Calculated properties

At the r²SCAN level, an O atom (bonded to 3 Ga; 1.56 Å from the defect) at an O vacancy holding two H (charge +2; as one H on metal and a hydroxyl; the missing O was bonded to 3 Ga; nearest metals Ga at 1.8 Å, Ga at 1.8 Å, Ga at 2.5 Å, Ga at 3.3 Å and Ga at 3.4 Å) in a-Ga-Zn-O (cation ratio Ga:Zn = 5:1) (remark: not checked against measurements; a learned potential made the glass; without the cell's charged background, about 0.2 eV higher per unit of positive charge; with the core hole its sign may differ) shows a ΔE$_B$(O 1s, initial state) with respect to the pristine-film O average of 0.52 eV and an initial-state contribution to the O 1s binding energy shift, referenced to the same atom with no defect present of 0.61 eV.

According to optB86b-vdW, a bilayer of HfSSe (S-Hf-Se from the bottom) midway between AbC AcB and AbC BaC stacking (sites lettered from the bottom, anions in capitals) (remark: not checked against measurements) has an out-of-plane potential difference (top minus bottom, in vacuum) of -19.1 mV.

At the DD-PBE0 on HSE06 geometries level, the C$_\text{N}$-V$_\text{N}$ associate in c-boron nitride (charge -1, spin 1/2, about Cs symmetry, nucleus: B with 4 N at 1.54 to 1.57 Å, 5.16 Å from the atom with the most spin, mean of 2 alike) shows an isotropic ¹¹B hyperfine coupling constant of 8.23 MHz, an axial part b of the boron-11 hyperfine tensor (where A∥ = a + 2b) of 1.07 MHz, a boron-11 quadrupole coupling constant (QCC) of -0.31 MHz and a site spin magnetisation (Voronoi-cell integration) of 0.009 electrons.

At the r2SCAN on HSE06 geometries level, the Si$_\text{Hf}$-Y$_\text{Hf}$ associate in o-hafnium oxide [Pca2$_1$, #29] (charge 0, spin 1/2, about C1 symmetry, nucleus: Hf with 7 O at 2.08 to 2.34 Å, 3.38 Å from the atom with the most spin) (remark: a lower, rearranged state exists; the electron may be partly the host's own; the isotropic part lacks core polarization) shows a ¹⁷⁷Hf Fermi contact hyperfine interaction of -12.4 MHz and a ¹⁷⁷Hf anisotropic hyperfine parameter b (A∥ = a + 2b) of 0.34 MHz.

At the r2SCAN on HSE06 geometries level, Pt$_\text{Ga}$ in GaN (gallium nitride) (charge -1, spin 1, about C3v symmetry, nucleus: N with 3 Ga at 1.90 Å and 1 Pt at 2.09 Å, 2.09 Å from the atom with the most spin) (remark: in a test radical the isotropic part was over 25% off the all-electron value) shows an isotropic hyperfine parameter A$_{iso}$ of ¹⁴N of 1.36 MHz and a dipolar hyperfine coupling T of ¹⁴N (A∥ = A$_{iso}$ + 2T) of -1.77 MHz.

According to transition-state theory on r2SCAN+rVV10, a lone Co atom adsorbed on Cu(110) with both in-plane lattice constants expanded by 3% (remark: not checked against measurements; the adatom is metastable, as it's lower once it enters or rearranges the surface) has a rate constant k$_{hop}$(25 °C) per path, easiest direction of 8.4e+06 s⁻¹, a rate constant k$_{hop}$(100 °C) per path, easiest direction of 1e+08 s⁻¹, a rate constant k$_{hop}$(250 °C) per path, easiest direction of 1.8e+09 s⁻¹ and a rate constant k$_{hop}$(400 °C) per path, easiest direction of 9e+09 s⁻¹.

According to HSE06 ΔSCF on r2SCAN+rVV10 geometries, a surface O atom (bonded to W of the adsorbate; 2.3 Å above the adsorbate-free surface's top heavy atom) beside the adsorbed product of the step WF5* → WF4* + F* (earlier: WF6 dissociates at its bond to F) on clean m-ZrO$_2$($\bar{1}$11) (0.75 nm⁻² coverage) (remark: its lab check passed, but had no case like this; the product may have lower forms) has an O 1s core-level binding energy (CLBE, from the surface's pre-adsorption vacuum level, aligned to one measured peak) of 536.77 eV and an O 1s BE shift from the substrate signal of 1.59 eV.

According to ωB97X-D3(BJ), the product complex for the gas-phase ligand-exchange reaction ReCl$_5$ + Zn(C$_2$H$_5$)$_2$ → Re(C$_2$H$_5$)Cl$_4$ + Zn(C$_2$H$_5$)Cl (triplet electronic state) has a molar entropy at 298 K and 1 bar referenced to the isolated reactants of -189.4 J/(mol K), a Re–C distance for the extra bond between the two reactants of 2.40 Å, an order of the additional rhenium-carbon bond between the two reacting species from Mayer analysis of 0.28, a Re–H distance for the extra bond between the two reactants of 1.93 Å, an order of the additional rhenium-hydrogen bond between the two reacting species from Mayer analysis of 0.26 and a Cl–Zn bond length for the shorter additional bond between the two reactants of 2.43 Å.